DFT results

Calculations on a neutral V vacancy in V2MoCr (Fm-3m) (32-atom cell) with PBEsol yield a density of states within about 0.4 eV of the Fermi level of 0.963 states/eV per atom.
With SG4, we obtain for the Ag-Au-Cu-Sn compound AgAu<sub>7</sub>CuSn<sub>2</sub> (Cm) (remark: doubtful: it includes the strain energy of another functional's geometry) an energy of mixing from Au8CuSn2 and Ag8CuSn2 in the C2/m structure of -8.094 meV/atom.
With r²SCAN, we obtain for the Co-Rh-Ni compound Co<sub>5</sub>Rh<sub>2</sub>Ni (Cm) a density of states within about 0.4 eV of the Fermi level of 0.944 states/eV per atom, a spin polarisation near the Fermi level of -63.48 % and a largest spin moment on one atom of 2.055 μB.
With MACE-MPA-0 (machine-learned potential), we obtain for a neutral Cu vacancy in Li2Cu2TeO6 (C2/m) (33-atom cell, from the pure elements) a defect formation energy of 1.25 eV.
Calculations on Au on the Cu site in L12 PdCu<sub>3</sub> (Pm-3m) (with 16.7% gold) with r²SCAN yield a density of states within about 0.4 eV of the Fermi level of 0.301 states/eV per atom.
In the lab, Ag2CdGeS4 (orthorhombic) shows a band gap of 2.32 eV. With HISS, we obtain for wurtz-stannite Ag<sub>2</sub>CdGeS<sub>4</sub> a theoretical widest gap near the Fermi level of 2.374 eV and a theoretical gap between filled and empty levels of 2.374 eV.
Calculations on the (101) surface of Hf-Ag-Zn compound Hf<sub>2</sub>AgZn<sub>2</sub> (P4/mbm) (thickness t = 10.2 Å) with MS1 yield a work function of 3.74 eV.
Calculations on a neutral Sc vacancy (next to 5 Br and 1 Ni) in Sc7NiBr12 (R-3) (40-atom cell) with PBEsol yield a net spin moment of the cell of 1 μB and a largest spin moment on one atom of 0.250 μB.
Calculations on a neutral vacancy on the Cu sublattice in Sc-Cu-Ga compound Sc<sub>2</sub>CuGa<sub>2</sub> (P4/mbm) (30-atom supercell, referenced to the pure elements) with r²SCAN yield a defect formation energy of 1.57 eV.
Calculations on Fe<sub>2</sub>CoSi (iron cobalt silicide) (I4/mmm) with PBEsol+DMFT yield a theoretical band gap of 0.00 eV.
With PBEsol, we obtain for the Lu-Ru-Ni compound Lu<sub>3</sub>Ru<sub>2</sub>Ni (P4/mmm) a theoretical band gap of 0.00 eV.
With PET-OMat-S (machine-learned potential), we obtain for Nb2TaMo (Fm-3m) a volume of 17.6 Å³/atom.